{"compound": "Sr2Zn5Si3", "space_group": "P4mm, tetragonal", "method": "r2SCAN", "theoretical band gap E_g [eV]": 0.00}
{"compound": "La5Cu2Zn5", "space_group": "C2/m", "method": "r2SCAN", "bare intraband plasma frequency ħω_p [eV]": 2.68, "smallest eigenvalue of the unscreened plasma frequency tensor [eV]": 2.28, "lowest plasmon energy ħω_pl [eV]": 11.94, "negative of the ratio of the real to the imaginary part of the permittivity at 633 nm": 0.69, "solar-weighted absorptance of an optically thick sample [%]": 34, "visible light transmittance of a 10 nm film [%]": 33}
{"compound": "Mg3(TeO3)2Br2", "space_group": "C2/m, monoclinic", "method": "r2SCAN+rVV10", "remark": "elastically unstable", "elastic stiffness constant C46 [GPa]": -2.9}
{"compound": "Sc4PtAl3", "space_group": "P4/mmm, tetragonal", "method": "r2SCAN", "volume [Å^3/atom]": 18.8}
{"compound": "RbBaInP2", "space_group": "C2/m, monoclinic", "method": "r2SCAN+rVV10", "distance to the convex hull [meV/atom]": 69, "crystal binding energy relative to isolated atoms [eV atom⁻¹]": 3.32, "mass density [g/cc]": 4.07}
{"compound": "HgBeS2", "space_group": "I-42d, tetragonal", "method": "r2SCAN", "electric field gradient (EFG) V_zz at beryllium nuclei [×10²¹ V/m²]": -0.06, "η_Q(Be)": 0.00, "Be quadrupolar coupling constant C_Q (absolute value) [MHz]": 0.077, "highest nuclear quadrupole resonance frequency of beryllium [MHz]": 0.038, "electric field gradient (EFG) V_zz at sulfur nuclei [×10²¹ V/m²]": -3.00, "η_Q(S)": 0.21}
{"compound": "Tl2CdSiTe4", "space_group": "I-42m, tetragonal", "method": "r2SCAN+rVV10 shifted to the HSE06 gap", "theoretical offset of the absorption onset above the band gap [eV]": 0.55, "photon energy hν at the 10 per micron onset of direct absorption [eV]": 2.02, "α_direct at λ = 589 nm [per μm]": 11, "ideal solar cell efficiency η (thickness L = 0.5 μm, direct absorption) [%]": 18.6}
{"compound": "AgAu8Ga6", "space_group": "R-3, rhombohedral", "method": "r2SCAN", "product of resistivity and electron mean free path along the least favourable axis [×10⁻¹⁶ Ω m²]": 13.6}
{"compound": "Zr2Rh3In", "space_group": "P-3m1, trigonal", "method": "r2SCAN", "electric field gradient (EFG) V_zz at indium nuclei [×10²¹ V/m²]": 0.13, "η_Q(In)": 0.00, "In quadrupolar coupling constant C_Q (absolute value) [MHz]": 2.37, "highest nuclear quadrupole resonance frequency of indium [MHz]": 0.394}
{"compound": "Pt3ZnSi5", "space_group": "C2/c, monoclinic", "method": "r2SCAN", "shear modulus [GPa]": 29.7, "elastic modulus (E) [GPa]": 84.0, "transverse contraction ratio": 0.41, "mass density [g/cc]": 9.15, "bulk modulus under hydrostatic loading [GPa]": 164, "universal anisotropy index A^U": 1.0}
{"compound": "Ba3Pd4Al2", "space_group": "C2/m, monoclinic", "method": "r2SCAN", "electronic density of states at the Fermi level N(E_F) [per eV per atom]": 0.52}
{"compound": "BaYZn4", "space_group": "P6/mmm, hexagonal", "method": "r2SCAN", "Bader volume averaged over Ba sites [Å3]": 31.3, "Bader volume averaged over Y sites [Å3]": 16.1, "Bader volume averaged over Zn sites [Å3]": 24.0}
{"compound": "Y2MnCoSi2C", "space_group": "Cm, monoclinic", "method": "r2SCAN", "logarithmic derivative of the magnetic moment with respect to volume": 4.08, "bulk modulus under hydrostatic loading [GPa]": 112}
{"compound": "YBr3", "space_group": "R-3, rhombohedral", "method": "r2SCAN+rVV10", "mean atoms-in-molecules (AIM) charge on Y [e]": 2.09, "mean atoms-in-molecules (AIM) charge on Br [e]": -0.70}
{"compound": "Au4GaGe", "space_group": "P4/mmm", "method": "r2SCAN", "C_abs/V of a small sphere in water (400–700 nm) [μm²/μm³]": 22, "C_abs/V of a small sphere in water (700–1350 nm) [μm²/μm³]": 1.4}
{"compound": "Ti5Fe4Au", "space_group": "P4/mmm, tetragonal", "method": "r2SCAN", "shortest Ti–Fe bond length [Å]": 2.55, "shortest Ti–Au bond length [Å]": 2.85}